1. moissanite-6H (SiC), (0001) biaxial strain, ε = +0.8%: GFN1-xTB (tight binding) CBM effective mass 0.61 mₑ; vs measured: unstrained SiC (6H, P63mc): electron mass = 0.61 m_e